Simulation summary

Calculations on gaseous BiBr3 (name: bismuth tribromide) with ωB97M-V//ωB97X-D3(BJ) yield a contribution of bismuth 6p atomic orbitals to the molecular orbital holding the excess electron in the relaxed anion of 75 %, a contribution of bromine 4p atomic orbitals to the molecular orbital holding the excess electron in the relaxed anion of 23 % and a root-mean-square (RMS) radius of the orbital occupied by the extra electron in the geometry-optimized anion of 2.1 Å.

With a collision-limit estimate on ωB97M(2)//PBE0-D3(BJ), we obtain for the gas-phase reaction ZnCpCl → ZnCp + Cl (remark: not checked against measurements) a log10(k∞,max/s⁻¹) at 200 °C of -29.8, a log10(k∞,max/s⁻¹) at 300 °C of -21.6 and a log10(k∞,max/s⁻¹) at 400 °C of -15.9.

With RPBE//rev-vdW-DF2, we obtain for dissociation of adsorbed CH2C(CH)C(CH2)CH2 into CH2C(C)C(CH2)CH2* and H* on Al-terminated RuAl(100) an activation energy from the adsorbed reactant of 1.63 eV.

Calculations on gallium on the hafnium site near the interface of a-HfO2 on a-InGaZn4O7 (0.7 Å into the amorphous HfO2 from interface 1, at a site bonded to 5 O) with HSE (remark: one site in one model; this method missed its lab check) yield an effective correlation energy U (negative for negative-U behavior), charge state 0 of -0.43 eV.

With a collision-limit estimate on PBE0-D3(BJ), we obtain for the gas-phase reaction SiCl3(NiPr2) → SiCl3 + NiPr2 (remark: not checked against measurements) a log10(k∞,max/s⁻¹) at 200 °C of -21.3, a log10(k∞,max/s⁻¹) at 300 °C of -14.0 and a log10(k∞,max/s⁻¹) at 400 °C of -8.9.

Calculations on the gas-phase dissociative electron attachment e⁻ + GeH3(OtBu) → GeH3 + OtBu⁻ with B2GP-PLYP-D3(BJ)//ωB97X-D3(BJ) (remark: not checked against measurements) yield a thermochemical reaction threshold ΔE(0 K) of 2.00 eV.

Calculations on TiO2 anatase ((001) film at +0.5% biaxial strain, space group I41/amd) with HSE06 on r2SCAN+rVV10 geometries (remark: not checked against measurements) yield a calculated energy gap of 3.64 eV.

With scalar-relativistic r2SCAN, we obtain for an isolated pair of neutral Sc and Pb atoms (lowest electronic state found, relative to the separate atoms) (remark: not checked against measurements; lacks spin-orbit coupling, which matters here) an interatomic potential energy U(r) at r = 1.6 Å of 18.18 eV, an interatomic potential energy U(r) at r = 1.8 Å of 7.456 eV, an interatomic potential energy U(r) at r = 2 Å of 2.396 eV, an interatomic potential energy U(r) at r = 2.2 Å of 0.116 eV, an interatomic potential energy U(r) at r = 2.4 Å of -1.112 eV and an interatomic potential energy U(r) at r = 2.6 Å of -1.642 eV.

With HSE, we obtain for P at an interstitial site in rutile magnesium fluoride (#136) (remark: a lower state may be missing; this method missed its lab check on levels) an emission FWHM at 300 K for electron capture in charge state +2 of 0.96 eV.

With HSE06-D3(BJ)//r2SCAN+rVV10, we obtain for the reaction O-H* + MoO2Cl2 → O-MoO2Cl* + HCl at a full inhibitor layer of methanesulfonic acid (bound by MeSO3H + OH* → CH3SO3* + H2O; 3.4 per nm²) on amorphous SiO2 with 4.1 OH per nm² (1.45 nm² cell) (remark: not checked against measurements; one patch of a glass that a learned potential made; the slab has a lower form) a transition-state energy relative to the separated reactants of 1.48 eV, an energy barrier with respect to the adsorbed state of 2.19 eV, a ΔE_rxn (separated reactants → adsorbed products) of 0.26 eV and an energy of the separated products relative to the separated reactants of 0.62 eV.

Calculations on an intermediate species formed as PtCl2(CO)2 and CH3OH undergo gas-phase protonolysis to Pt(CH3O)Cl(CO)2 and HCl (singlet, whose only reacting bonds are the old H-O and the new Pt-O) with ωB97X-D3(BJ) yield a distance between the H and Cl atoms that become bonded in the reaction of 1.94 Å and a Mayer bond order of the new H–Cl bond made by the reaction of 0.24.

With transition-state theory on optB88-vdW//r2SCAN+rVV10, we obtain for the reaction HfCpCl3 → Hf(C5H5)Cl2* + Cl* (HfCpCl3 = trichloro(cyclopentadienyl)hafnium) at a full inhibitor layer of acetic acid (bound by AcOH → C2H3O2* + ½ H2; 7.6 per nm²) on bare Ru(0001) surface (1.57 nm² cell, gas at 10 Pa) (remark: not checked against measurements; from a constrained structure, not a true saddle; the final products' energy is unknown; the inhibitors move aside, over an unknown barrier; with estimated vibrations) a log10 of the site-normalised net rate (s⁻¹) at 150 °C, parallel reactions not considered of -60.6, a log10 of the site-normalised net rate (s⁻¹) at 250 °C, parallel reactions not considered of -49.5 and a log10 of the site-normalised net rate (s⁻¹) at 350 °C, parallel reactions not considered of -41.8.